| Formula | Case | Functional | Remark | Result |
|---|---|---|---|---|
| substitutional gallium (Ga_Al) near the interface in an amorphous Al2O3-on-InGa3Zn2O8 stack, both layers amorphous | z = 5.1 Å into a-Al2O3 (z = 0 at interface 1), bonding neighbors: 6 O | HSE06 | one site in one model; this method missed its lab check; includes rebonding | vertical trap level ET − EV(a-InGa3Zn2O8) for charge +1 → 0 2.80 eV; ionic relaxation energy in charge state 0 after a vertical transition from charge state +1 1.81 eV; ΔQ between the relaxed geometries of charge states +1 and 0 4.2 amu^½ Å |
| gas-phase dissociation LaH(NMe2)2 → La(NMe2)2 + H | - | B2GP-PLYP-D3(BJ)//ωB97X-D3(BJ) | not checked against measurements | bond strength (BDE, 0 K) 2.78 eV |